First-principles data

Crystal; Case; Functional; Remark; Result
amorphous phase of InGaZnO4 (270 K/ps quench); "O atom (bonded to 1 In, 2 Ga and 1 Zn; 3.96 Å from the defect) at interstitial H (charge -1; as H on metal; nearest metals Ga at 1.8 Å, Zn at 1.8 Å, Zn at 2.0 Å, Ga at 2.7 Å and In at 3.5 Å)"; r2SCAN; "such values missed their lab check; a learned potential made the glass; usually not the lowest form at this charge"; "nuclear quadrupole coupling constant C_Q of ¹⁷O -2.50 MHz; ηQ 0.89"
low-cristobalite SiO2 (101) facet terminated by single silanols at 4.9/nm²; "O atom (in C2H7HfO3Zn; bonded to H, Hf and Zn) of the adsorbed product of the step Hf-O-H* + ZnEt2 → Hf-O-ZnEt* + C2H6 (earlier: HfCl4 binds at O-H and loses Cl as HCl, then H2O replaces the grafted group's Cl with OH, releasing HCl (three times)), coverage 0.61 × 10¹⁴ cm⁻²"; HSE06 ΔSCF on r2SCAN+rVV10 geometries; "its lab check passed, but had no case like this; the product may have lower forms"; "O 1s binding energy (referenced to the vacuum level of the adsorbate-free surface, calibrated to one measured line) 537.90 eV; O 1s relative binding energy (substrate line set to zero) -0.05 eV"